{"compound": "Hf diffusion along the Σ5 (310)[001] symmetric tilt grain boundary in fcc Cu", "method": "r²SCAN", "remark": "this method missed its lab check; may depend on the cell's width", "Hf interstitial/interstitialcy migration energy, [001] direction [eV]": 1.76, "Hf interstitial/interstitialcy migration energy, [1-30] direction [eV]": 1.95}